First-principles data

At the DFT-PBEsol level, BeCd2HgSe4 (Pmm2, no. 25) shows an elastic Debye temperature θD of 202.7 K.
At the PET-OMAD-S (machine-learned potential) level, In4AlPAs4 (Imm2, no. 44) ([100] axis strained uniaxially by +3%) (remark: without LO-TO splitting) shows a highest Γ-point phonon frequency of 334 1/cm.
According to RPA@r2SCAN, GaAlBP3 (Imm2, no. 44) has an E_form of -0.4 eV/atom.
At the DFT-r2SCAN level, LiSr2CuO4 (P4/mmm, no. 123) (at the lattice parameters of LiSr2AgO4) (remark: without LO-TO splitting) shows a highest Γ-point phonon frequency of 544 1/cm.
At the PET-MAD-S 1.6 (machine-learned potential) level, HfPt2Au (I4/mmm) (-1% biaxial strain in the (001) plane) (remark: without LO-TO splitting) shows a highest Γ-point phonon frequency of 144 1/cm.
According to PET-OMAD-S (machine-learned potential), AlHfZn4 (P6/mmm) has a lowest zone-centre optic mode frequency (negative when imaginary) of 79.68 1/cm.
At the DFT-r2SCAN level, Co4MnNi3B4 (Amm2, no. 38) shows a volume of 9 Å3/atom.
According to DFT-PBEsol, Mg3ZnTe4 (P-43m) has a volume of 32 Å3/atom.